Calculated properties

compound; space group; theory; ferromagnetic stabilization energy relative to the lowest competing magnetic order [meV per magnetic atom]
Pt2NiAl; I4/mmm; DFT (r2SCAN); -19